When the (10-10) surface plane of hexagonal Y-Ni-Sn compound YNiSn (space group P-62m) (6.2 Å slab) is calculated with DFT-r2SCAN, the surface energy is 1.47 J/m2.
When the (110) surface plane of tetragonal Ta-Nb-Rh compound Ta3Nb4Rh (space group P4/mmm) (4.6 Å slab) is calculated with DFT-r2SCAN, the surface energy is 2.40 J/m2.
We ran SevenNet-l3i5 (machine-learned potential) on the (10-10) surface plane of hexagonal scandium manganese germanide (ScMnGe) (space group P-62m) (5.6 Å slab) and found that its surface energy is 1.54 J/m2.
When the (110) surface of MgMnF4 (space group C2/c) (9.2 Å film) is calculated with DFT-r2SCAN, the surface energy is 0.64 J/m2.
We ran HSE12s on the (100) surface plane of tetragonal Ta-Au-Al compound TaAuAl (space group P4/nmm) (8.5 Å slab) (remark: doubtful: it includes the strain energy of another functional's geometry) and found that its surface energy is 2.02 J/m2.
When the (10-10) surface of WNi3 (space group P63/mmc) (8.7 Å film) is calculated with DFT-PBEsol, the surface energy is 2.31 J/m2.
We ran DFT-PBEsol on the (100) surface plane of monoclinic tantalum molybdenum silicide (TaMo2Si6) (space group C2/m) (5.9 Å slab) and found that its surface energy is 2.62 J/m2.
We ran DFT-r2SCAN on the (100) surface plane of orthorhombic silver selenide (space group Pnma) (10.5 Å slab) (remark: doubtful: the cells may differ in a second way, such as a distortion that only some of them made, so their differences needn't come from the stated change) and found that its surface energy is 0.31 J/m2.
We ran r²SCAN+D3(BJ) on the (110) surface of Ra2LuMoO6 (space group Fm-3m) (8.9 Å film) and found that its surface energy is 1.51 J/m2.
We ran MEAM (force field) on the (001) surface plane of tetragonal Cr-Ni compound CrNi2 (space group I4/mmm) (16.0 Å slab) and found that its surface energy is 1.76 J/m2.
When the (100) surface plane of orthorhombic ordered CdS0.6Te0.4 (space group Imm2) (8.6 Å slab) is calculated with Stillinger-Weber (force field), the surface energy is 0.72 J/m2.
We ran HISS+SOC on the (010) surface of MgCd2Zn2S5 (space group Imm2) (7.9 Å film) (remark: doubtful: it includes the strain energy of another functional's geometry) and found that its surface energy is 0.50 J/m2.
We ran DFT-HSE06 on the (100) surface plane of orthorhombic barium calcium sulfide (Ba2CaS3) (space group Immm) (6.4 Å slab) and found that its surface energy is 0.82 J/m2.
When the (100) surface of CoPt3 (space group I4/mmm) (3.8 Å film) is calculated with BEEF-vdW (remark: doubtful: it includes the strain energy of another functional's geometry), the surface energy is 1.96 J/m2.
We ran DFT-PBEsol on the (001) surface plane of orthorhombic Sc-Ti-Ni compound ScTiNi (space group Pnma) (14.7 Å slab) and found that its surface energy is 1.94 J/m2.
When the (100) surface plane of orthorhombic Pt-Cu-Ga compound Pt5Cu2Ga (space group Pbam) (10.7 Å slab) is calculated with DFT-HSE06 (remark: doubtful: it includes the strain energy of another functional's geometry), the surface energy is 1.91 J/m2.
We ran DFT (LDA) on the (010) surface plane of orthorhombic Co-Sn compound CoSn4 (space group Ccce) (11.5 Å slab) (remark: doubtful: it includes the strain energy of another functional's geometry) and found that its surface energy is 0.72 J/m2.
We ran DFT-PBEsol on the (10-10) surface plane of hexagonal scandium manganese aluminum silicide (Sc3MnAl3Si2) (space group P-62m) (22.8 Å slab) (remark: not the ground state) and found that its surface energy is 1.71 J/m2.
We ran DFT-HSE06 on the (110) surface plane of monoclinic Mn-Fe compound Mn3Fe4 (space group C2/m) (11.4 Å slab) (remark: doubtful: it includes the strain energy of another functional's geometry) and found that its surface energy is 2.08 J/m2.
We ran DFT-r2SCAN on the (11-20) surface plane of rhombohedral ordered Hg0.5Mg0.5Te (space group R3m) (6.9 Å slab) and found that its surface energy is 0.29 J/m2.
We ran PBEsol+SOC on the (110) surface of CoPtNi2Al2 (space group P4mm) (4.0 Å film) and found that its surface energy is 1.94 J/m2.
We ran DFT-r2SCAN on the (101) surface plane of tetragonal Zr-Ru-Co compound Zr5RuCo4 (space group P4/mmm) (9.3 Å slab) and found that its surface energy is 2.41 J/m2.
We ran DFT-HSE06 on the (10-10) surface plane of trigonal Hf-Pd-In compound Hf2Pd3In (space group P-3m1) (12.0 Å slab) (remark: doubtful: it includes the strain energy of another functional's geometry) and found that its surface energy is 1.60 J/m2.
We ran HISS on the (100) surface plane of tetragonal Mo-Ru-Ni compound Mo2RuNi (space group I4/mmm) (7.6 Å slab) (remark: doubtful: it includes the strain energy of another functional's geometry) and found that its surface energy is 3.30 J/m2.
We ran DFT-PBEsol on the (11-20) surface of Co2MoSi3 (space group R3m) (3.8 Å film) and found that its surface energy is 2.36 J/m2.
When the (110) surface of BeCu (space group Pm-3m) (3.8 Å film) is calculated with DFT (LDA) (remark: doubtful: it includes the strain energy of another functional's geometry), the surface energy is 2.13 J/m2.
When the (010) surface of VPd6Cu5 (space group Cmmm) (17.5 Å film) is calculated with HSE12s (remark: doubtful: it includes the strain energy of another functional's geometry), the surface energy is 1.24 J/m2.
When the (110) surface plane of tetragonal Rh-Pt-Ni-Al compound RhPt2Ni2Al5 (space group P4/mmm) (8.3 Å slab) is calculated with DFT-HSE06 (remark: doubtful: it includes the strain energy of another functional's geometry), the surface energy is 1.49 J/m2.
When the (100) surface of Sc2Pd3Au4 (space group C2/m) (8.6 Å film) is calculated with PET-OMAD-S (machine-learned potential), the surface energy is 1.70 J/m2.
We ran DFT-PBEsol on the (110) surface plane of tetragonal Nb-V-Mn compound NbVMn2 (space group P4/mmm) (6.2 Å slab) (remark: doubtful) and found that its surface energy is 2.98 J/m2.
When the (100) surface plane of tetragonal Pd-Au-Sn compound Pd4Au3Sn (space group I4/mmm) (4.2 Å slab) is calculated with rev-vdW-DF2 (remark: doubtful: it includes the strain energy of another functional's geometry), the surface energy is 1.37 J/m2.
We ran r²SCAN+D3(BJ)+SOC on the (001) surface plane of orthorhombic Y-Ru-Ag compound Y6Ru5Ag (space group Immm) (7.2 Å slab) (remark: doubtful: it includes the strain energy of another functional's geometry) and found that its surface energy is 2.06 J/m2.